Simulation summary

formula	space group	case	measured	theory	remark	result
MgSc2Au4Al	R-3m	-	-	r2SCAN	-	lattice constant a 4.672 Å; lattice constant c 22.80 Å
LaGe2TaO8	I-4, no. 82	-	-	r2SCAN	-	lattice constant a 4.930 Å; lattice constant c 11.16 Å
Ge3Si4	R-3m, no. 166	-	-	r2SCAN	-	lattice constant a 3.914 Å; lattice constant c 67.05 Å
Sr4Sn4O11	Pm, no. 6	-	-	HSE06	-	lattice constant a 5.779 Å; lattice constant b 7.865 Å; lattice constant c 5.815 Å; β of the conventional cell 90.22 °
herzenbergite (tin(II) sulfide)	-	point defect Zn_Sn, 1 in 16	-	HSE06	-	lattice constant a 11.38 Å; lattice constant b 3.939 Å; lattice constant c 4.555 Å; mean distance from the doped site to its 3 nearest neighbours 2.280 Å; change in volume per atom 0.732 %
MgCuVO4	Cmcm, no. 63	point defect P_O (4-fold site), 1 in 16	-	HSE06	-	lattice constant a 5.903 Å; lattice constant b 8.657 Å; lattice constant c 6.385 Å; mean distance from the doped site to its nearest neighbour 2.178 Å; change in volume per atom 5.147 %
WMoS3Se	Pmc2_1, no. 26	point defect Sb_S (site 3 of 3), 1 in 12	-	r2SCAN+D3(BJ)	-	lattice constant a 3.216 Å; lattice constant b 5.562 Å; lattice constant c 12.86 Å; mean distance from the doped site to its 3 nearest neighbours 2.758 Å; change in volume per atom 3.119 %
CuMn2S4	Fd-3m	N substituting for S, 6.25% N	-	PBEsol	-	lattice constant a 9.460 Å; mean distance from the doped site to its 4 nearest neighbours 1.953 Å; change in volume per atom -2.494 %
GeSi13	R3m, no. 160	point defect P_Si (site 2 of 13), 7.69% P	-	r2SCAN	-	lattice constant a 3.869 Å; lattice constant c 64.92 Å; mean distance from the doped site to its 4 nearest neighbours 2.311 Å; change in volume per atom -1.207 %
ilmenite-type LN	R-3, no. 148	point defect Ge_Li, 1 in 8	-	r2SCAN	-	lattice constant a 5.249 Å; lattice constant c 14.42 Å; mean distance from the doped site to its 6 nearest neighbours 2.248 Å; change in volume per atom 2.895 %
LiAgAl2Se4	I-4	-	-	r2SCAN	-	lattice constant a 5.939 Å; lattice constant c 10.84 Å
wurtzite cadmium(II) telluride	-	point defect Ge_Te, 1 in 18	-	r2SCAN	-	lattice constant a 4.586 Å; lattice constant c 7.656 Å; mean distance from the doped site to its 4 nearest neighbours 2.646 Å; change in volume per atom -1.201 %
D019 Mn3Ge	-	-	a = 5.347 Å (D0_19, composition Mn3.4Ge)	r2SCAN	doubtful	lattice constant a 5.453 Å; mean distance to the nearest neighbour 2.687 Å
4H-zinc(II) sulfide	-	point defect Sb_S (site 2 of 2), 1 in 16	-	r2SCAN	-	lattice constant a 3.826 Å; lattice constant c 12.66 Å; mean distance from the doped site to its 4 nearest neighbours 2.539 Å; change in volume per atom 2.516 %
D024 TiPt3	-	point defect Li_Pt (site 2 of 2), 1 in 24	-	r2SCAN	-	lattice constant a 5.539 Å; lattice constant c 9.038 Å; change in volume per atom -0.546 %
Ag8Sn	I4/mmm, no. 139	-	-	r2SCAN	doubtful: the k-mesh, or the interpolation on it, may be too coarse	lattice constant a 8.891 Å; lattice constant c 4.088 Å
TlHBr2	I4/mcm	-	-	HSE06	-	lattice constant a 7.501 Å; lattice constant c 8.382 Å; density 5.144 g/cm³; mean distance to the nearest neighbour 2.152 Å; shortest distance between two atoms 1.699 Å
CuCo3Ni2S8	R3m, no. 160	-	-	PBEsol	-	lattice constant a 6.551 Å; lattice constant c 16.16 Å
AlN	Fm-3m	Zn substituting for Al, 1 in 16	-	r2SCAN	-	lattice constant a 4.053 Å; mean distance from the doped site to its 6 nearest neighbours 2.101 Å; change in volume per atom 1.404 %
GeAs2Te4	R-3m, no. 166	point defect Re_Ge, 1 in 4	-	rVV10	-	lattice constant a 4.213 Å; lattice constant c 39.70 Å; mean distance from the doped site to its 6 nearest neighbours 2.748 Å; change in volume per atom -0.525 %
silicon dioxide (SiO2)	Ibam, no. 72	point defect Se_Si (site 1 of 2), 1 in 12	-	HSE06	-	lattice constant a 5.123 Å; lattice constant b 11.16 Å; lattice constant c 8.650 Å; mean distance from the doped site to its 4 nearest neighbours 1.824 Å; change in volume per atom 0.955 %
Ba3NiN2O	P4/mmm	Cl substituting for O, 1 in 4	-	r2SCAN	-	lattice constant a 4.091 Å; lattice constant c 9.191 Å; mean distance from the doped site to its 6 nearest neighbours 3.054 Å; change in volume per atom 2.480 %
ThIrSi3	I4mm, no. 107	point defect Ga_Si (5-fold site), under -2% of biaxial strain in the (001) plane (on the ordered crystal's own axes), 16.7% Ga	-	PBEsol	-	lattice constant a 4.152 Å; lattice constant c 9.965 Å; mean distance from the doped site to its 5 nearest neighbours 2.555 Å; change in volume per atom 1.281 %
SrCa5S6	C2/m, no. 12	point defect Sb_S (site 1 of 2), 1 in 18	-	HSE06	-	lattice constant a 7.145 Å; lattice constant b 12.33 Å; lattice constant c 7.069 Å; mean distance from the doped site to its 6 nearest neighbours 3.053 Å; change in volume per atom 2.431 %